Compound  Space group  Functional  Calculated band-gap energy [eV]
In5As4Sb  I-4, #82  r2SCAN0  1.07
Au2NiIn  I4/mmm, #139  hybrid DFT (HSE06)  0.00